Computed values

[GFN1-xTB (tight binding)] In3PAs2 [C222, orthorhombic]: energy relative to the ordered I-4m2 structure = -2.764 meV/atom